HSE06 + Boltzmann transport with a constant mean free path gives Co2PdTa4Se12 (C2/m, No. 12) (r2SCAN-relaxed structure, b < a < c) (remark: the same calculation in r2SCAN missed its lab check; without dispersion, so weakly bound layers or chains may lie too far apart; its Fermi surface is small, so slight doping could change this greatly; this method found a gap on its coarse mesh, which may be false; may not be converged; so anisotropic that a polycrystal's value can lie far from the mean; numerically unsure, as it hardly conducts in one direction) an ordinary Hall effect (OHE) coefficient averaged over orientations at 295 K (weak field, negative for electrons) of -53.7 ×10⁻¹⁰ m³/C.